Relaxed structures from a DFT study of C on Si's site near the interface of nitrided SiO2 on 4H-SiC(11-20)

They can include metastable forms and reference structures, such as a clean host or a free molecule. Learned potentials proposed many of the starting structures, and made any amorphous part.

A periodic cell (C69H4N12O60Si106, charge +4), relaxed in r2SCAN:
251
Lattice="10.6618 0 0 0 10.0772 0 0.2082 1.0451 27.3764" pbc="T T T"
C 2.731 2.133 0.549
Si 2.644 0.177 0.551
Si 0.949 2.876 0.607
Si 9.944 5.39 0.646
Si 8.029 0.407 0.693
Si 4.585 5.297 0.748
Si 0.943 7.838 0.738
Si 6.206 7.822 0.679
C 6.309 9.697 0.691
Si 6.27 2.862 0.752
N 7.85 2.155 0.916
N 0.869 4.637 0.861
N 6.206 4.611 0.904
N 4.634 7.043 0.915
N 10.021 7.136 0.906
N 1.022 9.601 0.867
C 0.045 2.128 2.133
C 8.942 4.67 2.124
C 3.618 9.662 2.129
Si 0.076 0.245 2.155
Si 5.383 0.271 2.175
C 5.353 2.151 2.242
Si 3.576 2.749 2.174
Si 8.906 2.784 2.162
C 3.588 4.644 2.217
Si 1.814 5.276 2.189
Si 7.164 5.295 2.183
C 1.875 7.154 2.224
C 7.204 7.176 2.155
Si 3.65 7.761 2.185
Si 8.986 7.805 2.164
C 8.962 9.702 2.157
Si 2.726 0.223 3.695
Si 8.073 0.254 3.719
C 2.701 2.119 3.723
Si 0.912 2.755 3.713
Si 9.814 5.287 3.715
Si 0.961 7.795 3.746
Si 6.303 7.804 3.721
C 0.941 9.684 3.748
C 6.283 9.693 3.727
C 8.066 2.152 3.752
Si 6.264 2.775 3.754
C 0.938 4.642 3.754
C 6.29 4.664 3.763
Si 4.487 5.279 3.751
C 4.516 7.175 3.77
C 9.829 7.182 3.755
Si 0.06 0.243 5.28
Si 5.397 0.244 5.266
C 0.051 2.133 5.28
C 5.383 2.136 5.292
Si 3.593 2.756 5.272
Si 8.93 2.768 5.289
C 3.609 4.642 5.294
C 8.944 4.652 5.279
Si 1.819 5.274 5.287
Si 7.157 5.289 5.292
C 1.839 7.168 5.298
C 7.17 7.179 5.289
Si 3.621 7.802 5.287
Si 8.95 7.805 5.285
C 3.612 9.687 5.27
C 8.941 9.69 5.281
C 2.715 2.134 6.826
C 8.049 2.138 6.835
Si 0.932 2.761 6.825
Si 6.264 2.768 6.828
C 0.942 4.645 6.834
C 6.277 4.653 6.836
Si 4.489 5.279 6.831
Si 9.821 5.282 6.824
C 4.5 7.173 6.839
C 9.83 7.172 6.834
Si 0.946 7.801 6.829
Si 6.279 7.805 6.829
C 0.944 9.685 6.836
C 6.274 9.689 6.818
Si 2.721 10.321 6.816
Si 8.055 10.325 6.819
C 5.379 2.14 8.362
C 10.714 2.133 8.371
Si 3.597 2.764 8.376
Si 8.931 2.762 8.377
C 3.605 4.649 8.369
C 8.94 4.645 8.368
Si 1.82 5.278 8.374
Si 7.157 5.281 8.376
C 1.829 7.171 8.37
C 7.168 7.171 8.385
Si 3.609 7.805 8.374
Si 8.944 7.802 8.373
C 3.604 9.69 8.368
C 8.943 9.685 8.363
Si 5.385 10.327 8.353
Si 10.721 10.321 8.383
C 2.714 2.136 9.927
C 8.045 2.133 9.917
Si 0.926 2.759 9.925
Si 6.261 2.76 9.909
C 0.939 4.645 9.912
C 6.276 4.654 9.914
Si 4.491 5.284 9.909
Si 9.812 5.272 9.919
C 4.503 7.177 9.906
C 9.819 7.165 9.915
Si 0.954 7.799 9.922
Si 6.274 7.812 9.924
C 0.944 9.684 9.937
C 6.276 9.687 9.875
Si 2.727 10.32 9.926
Si 8.056 10.321 9.906
C 5.389 2.111 11.435
C 3.628 4.66 11.448
C 1.872 7.171 11.432
C 8.949 9.686 11.435
Si 5.412 10.274 11.434
C 10.705 2.133 11.461
Si 8.906 2.745 11.482
Si 3.592 2.76 11.487
C 8.918 4.646 11.46
Si 1.833 5.267 11.455
Si 7.127 5.3 11.477
Si 3.68 7.805 11.479
Si 8.948 7.808 11.469
C 3.608 9.69 11.47
Si 10.729 10.317 11.506
C 7.09 7.235 11.55
C 6.353 7.793 12.923
C 6.313 9.475 12.928
C 8.004 2.09 13.041
Si 6.246 2.748 12.994
C 0.943 4.627 12.996
C 6.261 4.629 13.009
Si 4.517 5.31 13.013
Si 9.835 5.285 12.986
C 4.766 7.227 13.003
C 9.899 7.173 12.971
Si 1.03 7.804 13.011
Si 2.726 10.338 13.043
Si 8.056 10.265 13.015
C 2.675 2.143 13.057
Si 0.886 2.728 13.05
C 0.954 9.683 13.098
N 7.213 7.221 14.066
N 5.24 2.077 14.241
N 2.138 7.098 14.182
N 10.556 2.016 14.339
N 3.511 4.622 14.305
N 9.02 9.586 14.325
Si 1.901 5.387 14.441
Si 7.187 5.429 14.429
Si 8.852 7.848 14.419
Si 5.392 10.377 14.385
Si 3.671 2.857 14.511
C 8.959 4.686 14.536
Si 3.714 7.817 14.493
C 3.679 9.672 14.495
Si 8.961 2.771 14.565
Si 10.61 10.342 14.615
H 3.212 10.002 15.435
O 6.425 10.061 15.56
O 0.871 5.267 15.706
O 9.457 7.11 15.738
H 8.373 2.266 15.82
O 6.43 5.046 15.781
Si 9.915 5.524 15.942
O 4.268 7.305 15.907
O 3.17 2.519 16.015
O 0.446 9.87 16.087
O 4.167 4.684 17.107
Si 5.744 5.072 17.248
Si 6.434 10.013 17.171
O 9.505 5.055 17.413
Si 3.353 3.328 17.454
Si 4.663 7.605 17.463
O 5.151 9.137 17.593
O 7.809 9.337 17.592
O 6.418 1.434 17.702
Si 0.546 9.971 17.749
O 5.855 6.572 17.815
O 0.383 1.454 18.079
O 1.899 3.577 18.065
O 6.45 3.99 18.192
O 1.983 9.457 18.266
O 3.409 7.341 18.428
O 4.254 2.52 18.527
O 10.103 9.123 18.576
Si 5.87 2.565 18.7
Si 0.933 2.657 19
Si 9.853 5.015 19.009
Si 8.55 9.265 19.031
O 0.416 6.038 19.305
Si 2.751 8.505 19.345
O 10.305 3.524 19.424
O 7.89 8.007 19.789
O 8.596 5.475 19.918
O 8.297 10.579 19.946
O 3.977 9.277 20.05
O 1.805 2.129 20.244
O 6.365 2.324 20.193
O 1.78 7.906 20.486
Si 0.658 6.78 20.735
Si 8.426 6.855 20.779
Si 7.235 1.193 20.965
O 9.897 7.388 21.234
O 6.162 10.144 21.445
Si 4.579 9.773 21.462
Si 2.355 1.815 21.716
O 3.752 1.032 21.803
O 1.047 5.698 21.884
O 7.46 6.626 22.043
O 8.07 1.942 22.136
O 1.185 0.953 22.452
O 4.309 8.594 22.541
O 2.642 3.154 22.592
O 9.69 4.107 22.637
O 7.008 4.204 22.945
Si 8.337 3.27 23.031
Si 0.195 5.141 23.144
Si 6.838 5.779 23.286
O 5.307 6.298 23.567
Si 4.957 7.877 23.823
O 10.2 6.352 23.971
Si 1.034 10.829 24.042
O 6.407 8.536 24.053
Si 2.317 3.374 24.153
O 1.209 4.526 24.242
O 10.152 10.701 24.443
O 1.909 9.566 24.519
O 8.602 2.788 24.574
O 7.688 5.978 24.672
O 1.674 2.037 24.808
O 3.606 3.734 25.062
Si 9.101 6.648 25.081
O 4.04 8.211 25.144
O 8.909 8.251 25.063
O 7.577 10.521 25.069
Si 8.918 1.333 25.175
Si 7.453 8.926 25.18
Si 2.869 9.155 25.732
Si 4.051 3.998 26.568
O 9.529 6.114 26.575
O 6.926 8.382 26.622
O 3.406 10.476 26.612
O 9.21 1.336 26.783
O 5.597 3.477 26.823
H 0.401 3.603 26.764
O 4.104 5.622 26.84
O 1.92 8.358 26.799
H 5.997 11.079 27.159

A periodic cell (C69H4N12O60Si106, charge -1, net moment 1 μB), relaxed in r2SCAN:
251
Lattice="10.6618 0 0 0 10.0772 0 0.2082 1.0451 27.3764" pbc="T T T"
Si 2.637 0.168 0.613
C 2.724 2.127 0.566
Si 0.95 2.879 0.648
Si 8.02 0.397 0.738
Si 9.953 5.384 0.693
Si 6.198 7.814 0.73
C 6.308 9.687 0.707
Si 6.268 2.848 0.791
Si 4.59 5.283 0.789
Si 0.939 7.837 0.785
N 7.855 2.149 0.908
N 0.878 4.642 0.856
N 6.215 4.602 0.901
N 4.624 7.035 0.911
N 10.011 7.133 0.905
N 1.007 9.6 0.853
C 0.04 2.123 2.136
C 8.936 4.663 2.127
C 3.622 9.656 2.133
Si 0.08 0.234 2.18
Si 5.378 0.256 2.21
C 5.347 2.142 2.248
Si 3.582 2.742 2.212
Si 8.912 2.773 2.182
C 3.585 4.638 2.225
Si 1.821 5.269 2.214
Si 7.166 5.281 2.208
C 1.877 7.15 2.229
C 7.208 7.167 2.164
Si 3.65 7.751 2.221
Si 8.982 7.796 2.193
C 8.966 9.697 2.161
Si 2.719 0.216 3.72
Si 8.068 0.245 3.746
C 2.693 2.114 3.73
Si 0.918 2.748 3.729
Si 9.824 5.281 3.737
C 0.941 9.684 3.744
C 6.288 9.687 3.734
C 8.062 2.147 3.75
Si 6.27 2.764 3.772
C 0.937 4.641 3.753
C 6.286 4.658 3.765
Si 4.496 5.272 3.773
C 4.518 7.17 3.776
C 9.83 7.179 3.758
Si 0.955 7.794 3.772
Si 6.297 7.798 3.751
Si 0.062 0.227 5.289
Si 5.399 0.231 5.279
C 0.046 2.126 5.277
C 5.378 2.129 5.291
Si 3.599 2.746 5.28
Si 8.935 2.757 5.293
C 3.606 4.635 5.296
C 8.939 4.646 5.278
Si 1.828 5.271 5.294
Si 7.165 5.28 5.302
C 1.844 7.166 5.298
C 7.176 7.174 5.296
Si 3.623 7.794 5.301
Si 8.954 7.798 5.299
C 3.615 9.682 5.269
C 8.946 9.684 5.281
C 2.713 2.129 6.82
C 8.045 2.133 6.828
Si 0.937 2.752 6.821
Si 6.269 2.757 6.826
C 0.94 4.64 6.827
C 6.275 4.647 6.836
Si 4.496 5.275 6.834
Si 9.83 5.275 6.823
C 4.501 7.168 6.838
C 9.832 7.167 6.835
Si 0.943 7.796 6.829
Si 6.274 7.799 6.842
C 0.947 9.681 6.832
C 6.278 9.683 6.817
Si 2.716 10.315 6.821
Si 8.05 10.317 6.819
Si 5.388 10.307 8.35
C 5.375 2.131 8.355
C 10.711 2.126 8.36
Si 3.6 2.754 8.366
Si 8.936 2.751 8.365
C 3.603 4.641 8.364
C 8.939 4.638 8.362
Si 1.827 5.273 8.364
Si 7.166 5.276 8.374
C 1.832 7.168 8.364
C 7.175 7.166 8.387
Si 3.614 7.797 8.37
Si 8.949 7.791 8.37
C 3.608 9.685 8.361
C 8.947 9.68 8.358
Si 0.064 10.307 8.374
C 2.709 2.13 9.915
C 8.04 2.127 9.903
Si 0.93 2.748 9.901
Si 6.263 2.75 9.894
C 0.936 4.639 9.902
C 6.271 4.646 9.908
Si 4.498 5.275 9.893
Si 9.817 5.267 9.904
C 4.508 7.169 9.9
C 9.82 7.159 9.913
Si 0.953 7.791 9.906
Si 6.271 7.804 9.914
C 0.949 9.677 9.927
C 6.281 9.681 9.872
Si 2.72 10.311 9.904
Si 8.053 10.311 9.892
C 5.384 2.106 11.423
C 10.7 2.122 11.441
C 8.911 4.638 11.448
C 3.626 4.653 11.438
Si 1.84 5.262 11.429
C 1.879 7.168 11.421
Si 8.947 7.799 11.45
C 8.947 9.682 11.429
Si 5.412 10.263 11.414
Si 8.908 2.734 11.456
Si 3.6 2.75 11.452
Si 7.132 5.292 11.455
C 7.09 7.23 11.55
Si 3.679 7.796 11.451
C 3.612 9.685 11.453
Si 10.72 10.295 11.473
Si 9.844 5.278 12.948
C 6.339 7.763 12.897
C 6.307 9.475 12.923
C 2.667 2.132 13.04
C 7.999 2.08 13.026
Si 0.888 2.714 13.008
Si 6.25 2.735 12.963
C 0.934 4.617 12.976
C 6.257 4.619 13.002
Si 4.517 5.3 12.981
C 4.769 7.218 12.992
C 9.905 7.165 12.967
Si 1.023 7.786 12.966
Si 8.051 10.243 12.978
Si 2.715 10.323 13.002
C 0.957 9.672 13.085
N 7.21 7.2 14.078
N 5.241 2.075 14.236
N 2.126 7.088 14.179
N 10.56 2.004 14.324
N 3.519 4.615 14.303
N 8.999 9.578 14.331
Si 5.375 10.368 14.335
Si 3.668 2.849 14.449
Si 1.904 5.37 14.391
Si 7.193 5.431 14.391
Si 3.703 7.808 14.443
Si 8.854 7.831 14.365
Si 8.963 2.755 14.514
C 8.957 4.673 14.516
C 3.67 9.661 14.473
Si 10.586 10.323 14.55
H 3.175 9.999 15.393
O 6.369 10.073 15.569
O 0.88 5.247 15.692
O 9.46 7.104 15.722
H 8.389 2.275 15.791
O 6.454 5.037 15.781
Si 9.921 5.519 15.876
O 4.238 7.319 15.904
O 3.171 2.519 15.99
O 0.424 9.891 16.081
O 4.163 4.694 17.122
Si 6.406 10.01 17.148
Si 5.744 5.077 17.208
Si 3.352 3.325 17.398
O 9.533 5.072 17.39
Si 4.649 7.604 17.433
O 5.146 9.129 17.638
O 7.783 9.336 17.594
Si 0.526 9.979 17.707
O 6.422 1.411 17.751
O 5.836 6.569 17.816
O 0.383 1.452 18.119
O 1.913 3.575 18.067
O 6.433 3.998 18.191
O 1.954 9.457 18.269
O 3.415 7.35 18.447
O 4.238 2.517 18.503
O 10.087 9.148 18.58
Si 5.85 2.575 18.681
Si 0.946 2.67 18.999
Si 9.871 5.036 18.965
Si 8.532 9.286 19.013
O 0.433 6.055 19.303
Si 2.742 8.519 19.332
O 10.325 3.553 19.425
O 7.888 8.034 19.805
O 8.619 5.5 19.897
O 8.278 10.598 19.944
O 3.941 9.317 20.062
O 6.333 2.353 20.194
O 1.803 2.168 20.273
O 1.787 7.913 20.495
Si 0.66 6.791 20.732
Si 8.434 6.868 20.767
Si 7.213 1.223 20.95
O 9.902 7.406 21.228
O 6.144 10.172 21.44
Si 4.562 9.793 21.469
Si 2.345 1.842 21.746
O 3.745 1.055 21.829
O 1.035 5.713 21.89
O 7.468 6.627 22.03
O 8.055 1.975 22.116
O 1.18 0.97 22.471
O 4.316 8.602 22.535
O 2.642 3.173 22.626
O 9.687 4.119 22.646
O 7.006 4.226 22.943
Si 8.329 3.284 23.042
Si 0.184 5.164 23.162
Si 6.844 5.805 23.296
O 5.306 6.318 23.549
Si 4.945 7.895 23.843
O 10.177 6.375 23.967
O 6.4 8.538 24.061
Si 1.022 10.846 24.07
Si 2.317 3.399 24.199
O 1.212 4.56 24.243
O 10.131 10.726 24.428
O 1.909 9.592 24.528
O 8.586 2.791 24.569
O 7.695 5.992 24.669
O 1.64 2.068 24.815
O 7.561 10.529 25.015
O 3.604 3.745 25.092
Si 9.103 6.667 25.123
O 4.005 8.229 25.129
O 8.89 8.267 25.053
Si 8.896 1.337 25.201
Si 7.433 8.94 25.212
Si 2.849 9.177 25.78
Si 4.045 3.99 26.63
O 9.546 6.125 26.579
O 6.907 8.4 26.63
O 3.394 10.495 26.614
O 9.175 1.317 26.782
O 5.599 3.472 26.831
H 0.419 3.616 26.785
O 4.117 5.619 26.848
O 1.888 8.367 26.797
H 5.975 11.079 27.194

A periodic cell (C69H4N12O60Si106, charge +1, net moment 1 μB), relaxed in HSE06:
251
Lattice="10.6618 0 0 0 10.0772 0 0.2082 1.0451 27.3764" pbc="T T T"
Si 2.635 0.161 0.618
C 2.725 2.12 0.586
Si 8.017 0.392 0.741
Si 0.952 2.87 0.657
Si 9.955 5.377 0.691
Si 6.2 7.804 0.727
C 6.306 9.677 0.722
Si 6.264 2.839 0.801
Si 4.593 5.271 0.799
Si 0.943 7.833 0.786
N 7.848 2.137 0.935
N 0.876 4.63 0.873
N 6.213 4.589 0.919
N 4.633 7.02 0.933
N 10.021 7.123 0.921
N 1.01 9.593 0.877
C 8.938 4.654 2.135
C 3.623 9.644 2.145
Si 0.079 0.225 2.187
Si 5.379 0.249 2.215
C 0.042 2.114 2.151
Si 3.584 2.729 2.216
Si 8.913 2.763 2.189
C 3.584 4.626 2.239
Si 1.822 5.259 2.215
Si 7.169 5.269 2.209
C 1.882 7.139 2.234
C 7.213 7.156 2.164
Si 3.652 7.737 2.223
Si 8.987 7.784 2.192
C 8.967 9.686 2.17
C 5.347 2.13 2.264
Si 2.723 0.202 3.72
Si 8.073 0.232 3.74
C 2.695 2.101 3.743
Si 0.921 2.736 3.732
Si 9.827 5.267 3.73
Si 6.305 7.781 3.736
C 6.292 9.673 3.743
C 8.066 2.134 3.764
Si 6.275 2.75 3.771
C 0.938 4.628 3.761
C 6.289 4.643 3.77
Si 4.5 5.258 3.771
C 4.525 7.159 3.782
C 9.839 7.167 3.76
Si 0.964 7.777 3.761
C 0.943 9.67 3.756
Si 0.065 0.222 5.289
Si 5.398 0.221 5.278
C 0.053 2.115 5.288
C 5.384 2.115 5.298
Si 3.604 2.733 5.28
Si 8.943 2.743 5.293
C 3.609 4.623 5.302
C 8.945 4.633 5.28
Si 1.833 5.256 5.289
Si 7.171 5.264 5.291
C 1.851 7.153 5.297
C 7.185 7.158 5.279
Si 3.627 7.779 5.297
Si 8.958 7.782 5.287
C 3.619 9.668 5.277
C 8.95 9.67 5.286
C 2.72 2.115 6.831
C 8.052 2.116 6.834
Si 0.945 2.739 6.819
Si 6.275 2.738 6.822
C 0.949 4.627 6.831
C 6.28 4.627 6.828
Si 4.505 5.257 6.826
Si 9.839 5.26 6.813
C 4.515 7.154 6.839
C 9.849 7.153 6.823
Si 0.961 7.779 6.821
Si 6.288 7.779 6.802
C 0.953 9.667 6.837
C 6.283 9.666 6.823
Si 2.726 10.3 6.817
Si 8.06 10.299 6.817
Si 7.172 5.25 8.349
C 7.187 7.146 8.332
Si 8.965 7.773 8.347
Si 5.388 10.298 8.348
C 5.381 2.107 8.355
C 10.72 2.114 8.365
Si 3.61 2.742 8.364
Si 8.943 2.735 8.361
C 3.616 4.631 8.368
C 8.948 4.624 8.358
Si 1.841 5.259 8.355
C 1.859 7.154 8.355
Si 3.626 7.782 8.364
C 3.613 9.671 8.37
C 8.951 9.661 8.362
Si 0.064 10.298 8.37
Si 6.29 7.782 9.849
C 2.721 2.128 9.924
C 8.046 2.103 9.902
Si 0.939 2.738 9.9
Si 6.266 2.714 9.88
C 0.955 4.627 9.9
C 6.27 4.599 9.881
Si 9.84 5.246 9.887
Si 4.509 5.263 9.891
C 9.885 7.145 9.875
C 4.526 7.161 9.916
Si 0.994 7.781 9.883
C 0.953 9.67 9.93
C 6.281 9.66 9.892
Si 2.726 10.309 9.906
Si 8.059 10.291 9.887
C 7.314 7.062 11.206
C 5.386 2.087 11.43
C 10.707 2.109 11.439
Si 8.922 2.704 11.444
C 8.939 4.593 11.433
Si 7.171 5.221 11.385
Si 1.846 5.259 11.424
C 1.891 7.168 11.429
Si 9.009 7.785 11.388
C 8.936 9.667 11.436
Si 5.388 10.245 11.427
Si 3.601 2.754 11.465
C 3.639 4.672 11.45
Si 3.684 7.812 11.462
C 3.602 9.688 11.464
Si 10.72 10.296 11.473
Si 9.838 5.269 12.932
C 9.884 7.162 12.947
C 2.661 2.148 13.044
C 7.987 2.073 13.018
Si 0.881 2.72 13.002
Si 6.243 2.738 12.953
C 0.929 4.623 12.969
C 6.26 4.635 12.966
Si 4.518 5.318 13.004
Si 1.014 7.796 12.962
C 6.266 9.466 13.009
Si 8.047 10.239 12.994
Si 2.698 10.342 13.006
C 4.761 7.274 13.083
C 0.945 9.679 13.085
C 6.133 7.943 13.328
N 7.134 7.293 13.998
N 5.227 2.119 14.238
N 2.088 7.106 14.184
N 10.546 2.022 14.311
N 3.501 4.643 14.298
Si 8.876 7.879 14.337
N 9.002 9.6 14.332
Si 1.879 5.384 14.39
Si 7.171 5.406 14.365
Si 5.325 10.441 14.398
Si 8.949 2.76 14.505
Si 3.646 2.882 14.462
C 8.932 4.695 14.496
Si 3.615 7.856 14.514
C 3.628 9.707 14.496
Si 10.593 10.349 14.567
H 3.114 10.067 15.396
O 6.338 10.093 15.588
O 6.408 5.153 15.747
O 0.839 5.279 15.667
O 9.382 7.114 15.687
H 8.377 2.295 15.784
Si 9.888 5.541 15.88
O 4.185 7.362 15.939
O 3.169 2.554 15.993
O 0.421 9.916 16.08
O 4.151 4.726 17.096
Si 5.721 5.123 17.203
Si 6.379 10.038 17.181
Si 3.346 3.361 17.413
O 9.51 5.117 17.383
Si 4.613 7.639 17.477
O 5.107 9.165 17.641
O 7.744 9.351 17.612
O 6.403 1.452 17.729
Si 0.518 10.002 17.724
O 5.813 6.609 17.81
O 0.407 1.477 18.108
O 1.906 3.602 18.064
O 6.441 4.028 18.128
O 1.929 9.443 18.27
O 4.249 2.571 18.502
O 3.392 7.361 18.48
O 10.054 9.186 18.559
Si 5.86 2.621 18.673
Si 0.938 2.7 19.004
Si 9.85 5.063 18.969
Si 8.51 9.312 19.031
O 0.413 6.069 19.314
O 10.298 3.57 19.383
Si 2.709 8.53 19.366
O 7.879 8.056 19.813
O 8.592 5.525 19.88
O 8.259 10.628 19.942
O 3.911 9.332 20.071
O 6.359 2.41 20.171
O 1.78 2.215 20.285
O 1.752 7.924 20.515
Si 0.636 6.793 20.753
Si 8.411 6.881 20.773
Si 7.203 1.264 20.951
O 9.878 7.406 21.237
O 6.117 10.223 21.411
Si 4.544 9.824 21.471
O 3.722 1.081 21.815
Si 2.328 1.872 21.755
O 1.013 5.715 21.9
O 7.443 6.63 22.025
O 8.039 2.002 22.119
O 1.168 0.995 22.475
O 4.319 8.636 22.537
O 2.64 3.193 22.637
O 9.67 4.133 22.674
O 6.99 4.242 22.961
Si 8.311 3.301 23.06
Si 10.835 5.171 23.181
Si 6.828 5.82 23.301
O 5.295 6.34 23.552
Si 4.938 7.916 23.841
O 10.18 6.385 23.989
O 6.395 8.55 24.066
Si 1.01 10.864 24.072
Si 2.312 3.411 24.206
O 1.207 4.567 24.254
O 10.122 10.744 24.437
O 1.889 9.609 24.538
O 8.561 2.792 24.581
O 7.689 6.013 24.668
O 1.635 2.079 24.818
O 7.553 10.53 25.042
O 3.595 3.746 25.111
Si 9.097 6.676 25.129
O 3.996 8.251 25.124
O 8.885 8.274 25.075
Si 8.884 1.343 25.206
Si 7.428 8.942 25.215
Si 2.837 9.187 25.773
Si 4.044 3.985 26.639
O 9.538 6.13 26.59
O 6.897 8.399 26.634
O 3.385 10.494 26.629
O 9.166 1.326 26.791
H 0.418 3.605 26.8
O 1.89 8.374 26.804
O 5.593 3.462 26.853
O 4.116 5.609 26.871
H 5.975 11.069 27.209
